- In4S2SeTe [No. 156]: rVV10 min. optical phonon freq. at Γ (imag. as negative) 19.84 cm^-1
- O6Pb2RuSn [No. 12]: MACE-MPA-0 (machine-learned potential) min. optical phonon freq. at Γ (imag. as negative) 50.38 cm^-1
- MgPb [No. 51], -1.5% biaxial strain in the (001) plane: DFT-PBE (remark: doubtful: the cells may differ in a second way, such as a distortion that only some of them made, so their differences needn't come from the stated change) min. optical phonon freq. at Γ (imag. as negative) 28.59 cm^-1
- chalcopyrite As2SiZn, -3% biaxial strain in the (100) plane, other dimensions held: DFT-PBEsol min. optical phonon freq. at Γ (imag. as negative) 60.61 cm^-1
- AsBiGa2 [No. 115]: AM05 min. optical phonon freq. at Γ (imag. as negative) 46.66 cm^-1
- 2H-SiC [P63mc], +2.4% biaxial strain in the (10-10) plane, other dimensions held: AM05 min. optical phonon freq. at Γ (imag. as negative) 251.7 cm^-1
- IrO4Rh [No. 65]: DFT-PBEsol min. optical phonon freq. at Γ (imag. as negative) 158.3 cm^-1
- wurtzite CdS: DFT-PBEsol min. optical phonon freq. at Γ (imag. as negative) 41.82 cm^-1